DFT results

Within r2SCAN+rVV10, the (100) surface of DyBi (Fm-3m) is found to have a vacuum work function of 4.04 eV.
TaNi2Se3(10-1) surface (P21/m) was studied in r2SCAN+rVV10, where its vacuum work function equals 5.08 eV.